{"formula": "Pt3Bi", "sg": "Pm-3m", "xc": "DFT-PBE", "total magnetic moment per atom [μB/atom]": 0.00}
{"formula": "NaHf2N3", "sg": "I4/mmm", "xc": "DFT (r2SCAN)", "total magnetic moment per atom [μB/atom]": 0.00}
{"formula": "LiCoF4", "sg": "P21/c", "xc": "DFT (r2SCAN)", "total magnetic moment per atom [μB/atom]": 0.00}
{"formula": "AgBiP₂Se₆", "sg": "R3̄, no. 148", "xc": "r2SCAN+rVV10", "total magnetic moment per atom [μB/atom]": 0.00}
{"formula": "Li₃NaO₄Ti", "sg": "P4̄3m, no. 215", "xc": "r2SCANh", "total magnetic moment per atom [μB/atom]": 0.00}
{"formula": "Nd₄Ni₄O₁₁", "sg": "P1̄, no. 2", "xc": "r2SCAN+U", "remark": "4f moments left out", "total magnetic moment per atom [μB/atom]": 0.21}
{"formula": "LiO₄Re", "sg": "P3₁21, no. 152", "xc": "DFT (r2SCAN)", "total magnetic moment per atom [μB/atom]": 0.00}
{"formula": "HgSe₄TiTl₂", "sg": "Fddd, no. 70", "xc": "r2SCAN+rVV10", "total magnetic moment per atom [μB/atom]": 0.00}
{"formula": "SrB2P2O9", "sg": "C2", "xc": "DFT (r2SCAN)", "total magnetic moment per atom [μB/atom]": 0.00}
{"formula": "BaGdH₆Rb", "sg": "P6̄, no. 174", "xc": "DFT (r2SCAN)", "total magnetic moment per atom [μB/atom]": 0.00}
{"formula": "Na4LiBi", "sg": "R3m", "xc": "r2SCAN+rVV10", "total magnetic moment per atom [μB/atom]": 0.00}
{"formula": "Cs₂LiP", "sg": "P6₃/mmc, no. 194", "xc": "r2SCAN+rVV10", "total magnetic moment per atom [μB/atom]": 0.00}
{"formula": "F₆GaLiSn", "sg": "Cm, no. 8", "xc": "DFT (r2SCAN)", "total magnetic moment per atom [μB/atom]": 0.00}
{"formula": "CuGaO3", "sg": "R-3", "xc": "r2SCAN+rVV10", "total magnetic moment per atom [μB/atom]": 0.00}
{"formula": "SrInGaAs2", "sg": "P-3m1", "xc": "r2SCAN+rVV10", "total magnetic moment per atom [μB/atom]": 0.00}
{"formula": "SSc", "sg": "P6₃/mmc, no. 194", "xc": "DFT-PBE", "total magnetic moment per atom [μB/atom]": 0.00}
{"formula": "Ni₅Sb₅V₄", "sg": "I4̄, no. 82", "xc": "DFT (r2SCAN)", "total magnetic moment per atom [μB/atom]": 0.00}
{"formula": "Rb3Mn2OsH9", "sg": "R-3m", "xc": "r2SCAN+rVV10", "total magnetic moment per atom [μB/atom]": 0.00}
{"formula": "AsRuV", "sg": "Pnma, no. 62", "xc": "DFT-PBE", "total magnetic moment per atom [μB/atom]": 0.00}
{"formula": "Bi₂Ni", "sg": "Pmma, no. 51", "xc": "r2SCAN+rVV10", "total magnetic moment per atom [μB/atom]": 0.00}
{"formula": "DyNiGa", "sg": "Pnma", "xc": "DFT-PBE", "remark": "4f moments left out", "total magnetic moment per atom [μB/atom]": 0.00}
{"formula": "CrF₆KPd", "sg": "P4₂/mmc, no. 131", "xc": "r2SCAN+U", "total magnetic moment per atom [μB/atom]": 0.56}
{"formula": "NaCrAs", "sg": "P4/nmm", "xc": "DFT (r2SCAN)", "total magnetic moment per atom [μB/atom]": 0.00}
{"formula": "Au₄Cu₅O₁₁", "sg": "C2, no. 5", "xc": "DFT (r2SCAN)", "remark": "the magnetic order is undecided", "total magnetic moment per atom [μB/atom]": 0.00}